{"compound": "monoclinic Cd3SSe2", "space_group": "Cm", "system": "neutral Se vacancy (site 3 of 4), 36-atom supercell", "method": "r2SCAN", "calculated widest gap near the Fermi level [eV]": 1.729, "calculated gap between filled and empty levels [eV]": 1.729}